At the rev-vdW-DF2 level, an ordered monolayer of the thiol C12H10S (R-SH → RS* + ½ H2, R = biphenyl-4-yl) on bare Ru(0001) (3.97 molecules per nm², 2 per cell) (remark: this kind of calculation missed its lab check; such tilts were far too large) shows a mean tilt of the tails from the surface normal of 24 degrees.
According to DD-r2SCAN, Ag on Ge's site in diamond-cubic Ge (space group Fd-3m) (net spin 1 μB at charge -2 and 0 μB at charge -3) (remark: one charge would lose its carrier to a band; such values missed their lab check) has a relaxation energy (charge -2, from the geometry of charge -3) of 0.07 eV, a Huang Rhys factor (charge -2, from the geometry of charge -3) of 6.5, an effective phonon energy (charge -2, along the -2/-3 configuration coordinate) of 11 meV, a relaxation energy (charge -3, from the geometry of charge -2) of 0.08 eV, a Huang Rhys factor (charge -3, from the geometry of charge -2) of 7.1 and an effective phonon energy (charge -3, along the -2/-3 configuration coordinate) of 11 meV.
At the HSE06 on r2SCAN geometries level, an O atom (bonded to 1 Ga and 2 Zn; 3.40 Å from the defect) at an O vacancy holding one H (charge -1; as H on metal; the missing O was bonded to 3 Ga; nearest metals Ga at 1.4 Å, Ga at 1.6 Å, Ga at 2.2 Å, Ga at 3.4 Å and Zn at 3.4 Å) in amorphous gallium-zinc oxide (2:1 Ga:Zn) (remark: such values missed their lab check; a learned potential made the glass; metals trap two of the electrons, and in HSE06 such forms are almost never as stable as charge +1) shows a quadrupole coupling C_Q of ¹⁷O of -4.04 MHz.
According to HSE06 ΔSCF on r2SCAN+rVV10 geometries, a C atom (in C6H15InN; bonded to 2 H, C and In) of reacted (3-dimethylaminopropyl)dimethylindium (split into C6H15InN (on O) and CH3 (on In)) on InGaZnO₄ (amorphous, bare surface) (adsorbed at a surface density of 0.86 × 10¹⁴ per cm²) (remark: its lab check passed, but had no case like this; one small patch, and a learned potential made the glass; other products may be lower) has a core-level C 1s binding energy (from the vacuum level of the adsorbate-free surface, calibrated to one measured line) of 289.70 eV.